First-principles data

CsTc2F11 in Ibam; DFT-r2SCAN; net moment: 0.00 μB per atom